Computed values

compound & symmetry & case & functional & result \\
\hline
ordered Cd0.75Hg0.25S0.75Se0.25 & P3m1, No. 156 & - & r2SCAN & lowest optical phonon frequency at Γ (imaginary shown as negative) 24.64 cm-1; basal-plane (⊥ c) lattice thermal conductivity at T = 300 K 2.773 W/mK \\
Nb1 Ni4 & I4/m, No. 87 & on the lattice of NbPt4 & HSE06 & lowest optical phonon frequency at Γ (imaginary shown as negative) -60.47 cm-1 \\
ordered TaTiGe0.5Si0.5 & P4mm, No. 99 & +1.5% shear strain between [110] and [001] & r2SCAN & lowest optical phonon frequency at Γ (imaginary shown as negative) 76.68 cm-1 \\
ordered Hg0.75Zn0.25S & R3m, No. 160 & - & PBEsol & lowest optical phonon frequency at Γ (imaginary shown as negative) 21.80 cm-1 \\